Crystal & Space group & Case & Functional & Result \\
\hline
orthorhombic WMoTe4 & Pmma & -0.5% strain applied along the [001] axis & rVV10 & longest distance from Mo to its first shell of neighbours 2.765 Å; mean transverse strain 0.106 % \\
ZrNbN2 & P4/mmm & -1.5% biaxial strain in the (001) plane & DFT (PBEsol) & density of states within about 0.2 eV of the Fermi level 0.405 states/eV per atom; mean Fermi velocity 8.994 10⁵ m/s; energy relative to the unstrained cell 12.68 meV/atom; mean in-plane stress, positive in tension -12.01 GPa \\